* monoclinic ZrO₂ (space group P2₁/c), C_O, charge +1, spin 1/2, on the O site with 3 Zr at a mean 2.09 Å, about C1 symmetry, nucleus: O with 3 Zr at 2.05 to 2.13 Å, 2.72 Å from the atom with the most spin: HSE06 (remark: this charge is never the stable one) ¹⁷O Fermi contact term -12.8 MHz, b(¹⁷O) in A∥ = a + 2b -6.34 MHz, electric quadrupole interaction constant eQV_zz/h of O-17 0.78 MHz, asymmetry of the EFG tensor 0.73, spin-up minus spin-down electron count in the atom's Voronoi cell 0.041 electrons, spin-up minus spin-down s occupation in the atom's PAW sphere 0.002 electrons